Calculated properties

AMSET without the carriers' screening of phonons (r2SCAN's bands fitted to HSE06's, with spin-orbit coupling) predicts that Ba3GaN3 (P21/c) (temperature: 900, bands: hse06, carriers: electrons, doping: 19) has a mobility of electrons at 900 K by AMSET of 2 cm²/(V s), a mobility of electrons at 900 K by AMSET along the second-best axis of 2 cm²/(V s), a share of polar phonons in the pure crystal's scattering of electrons at 900 K of 96 %, a rate at which polar phonons scatter electrons in the pure crystal at 900 K of 651.0 per ps, a mobility with 10¹⁹ electrons per cm³ at 900 K by AMSET of 2 cm²/(V s) and a conductivity with 10¹⁹ electrons per cm³ at 900 K by AMSET of 3 S/cm.